First-principles data

With ωB97X-D3(BJ), we obtain for gaseous CF2ClCF2Cl⁺ (doublet, much stretched, cation of: 1,2-dichlorotetrafluoroethane) (remark: DFT may falsely share the charge between the ion's pieces) a Hirshfeld charge per Cl atom of 0.22 e, a Hirshfeld charge per C atom of 0.22 e, a Hirshfeld charge per F atom of 0.03 e, a Hirshfeld spin population on each Cl atom of 0.13, a Hirshfeld spin population on each C atom of 0.23 and a Hirshfeld spin population on each F atom of 0.07.